crystal, symmetry, case, theory, result
Ba4Mg21Te5, P321, "wavelength: 633, thickness: 10", "r2SCAN+rVV10, from the optical spectrum", Drude plasma frequency 2.34 eV
YbIrH3, Pm-3m, -, DFT (r2SCAN), magnetic moment 0.00 μB/atom
CsCl-type potassium iodide, -, temperature: 300, "PET-OMAD, anharmonic (SCPH), static frequency at 300 K (on a structure that the potential relaxed and DFT didn't)", "static ω(Γ) of the lowest optical branch at room temperature (SCPH, MLIP) 66 cm-1"
tetragonal barium tungsten oxide, -, -, DD-r2SCANH with spin-orbit coupling, computed bandgap energy 7.86 eV